Computed values

| compound | space group | system | method | formation energy with Fermi level in mid gap [eV] |
|---|---|---|---|---|
| Ra2Se3Sr | #164 | interstitial H atom (H(i)), in the growth that favours it most | r²SCAN+rVV10 with HSE06 band edges | 1.67 |
| ordered Mg0.25Cd0.75S | #215 | Al substitutional on Mg (Al(Mg)), in the growth that favours it most | r²SCAN+rVV10 with HSE06 band edges | -0.76 |